Calculated properties

Co2FeW in P4/mmm, substitutional Ti on the W site (Ti_W), 1 in 8 | r2SCAN | substitution energy: -1.00 eV
CuBa2PoO6 in Fm-3m, substitutional Te on the Po site (Te_Po), 1 in 4 | r2SCAN | substitution energy: -1.95 eV
chalcopyrite CdGeAs2 in I-42d, substitutional Ru on the Ge site (Ru_Ge), 1 in 8 | LDA (remark: doubtful: it includes the strain energy of another functional's geometry) | substitution energy: 1.40 eV
γ-AlTi, substitutional Ru on the Ti site (Ru_Ti), 1 in 16 | PET-OMat-S (machine-learned potential) | substitution energy: 0.10 eV
Ta4InC2P in P-6m2, Hf substituting for Ta (site 1 of 2), 1 in 16 | OFR2 (remark: doubtful: it includes the strain energy of another functional's geometry) | substitution energy: -0.91 eV
CdO in R3m, substitutional F on the O site (F_O) (site 1 of 3), 1 in 12 | r²SCAN+D3(BJ) | substitution energy: -1.21 eV
Zn5MgSe4Te2 in P31m, substitutional Sb on the Se site (Sb_Se) (site 1 of 2), 1 in 12 | HSE06 (remark: doubtful: it includes the strain energy of another functional's geometry) | substitution energy: 3.14 eV
AlNb4SiC2 in P-6m2, substitutional As on the Si site (As_Si), 1 in 4 | PBEsol | substitution energy: -0.11 eV
Ga4NP2As in P-4m2, substitutional S on the P site (S_P), 1 in 8 | HSE06 (remark: doubtful: it includes the strain energy of another functional's geometry) | substitution energy: 0.36 eV
MgGeAs2 in I-42d, Au substituting for Mg, 1 in 8 | BLYP+D3 (remark: doubtful: it includes the strain energy of another functional's geometry) | substitution energy: 2.34 eV
Al2CuIr in Cmme, substitutional Ga on the Al site (Ga_Al) (14-fold site), 1 in 24 | r2SCAN | substitution energy: 0.79 eV
Mo5W4 in I4/mmm, substitutional Cr on the W site (Cr_W), 1 in 12 | PET-OMat-S (machine-learned potential) | substitution energy: 0.38 eV